Simulation summary

LaIr2Al2 (P4/nmm) by DFT-r2SCAN → E_form -0.97 eV/atom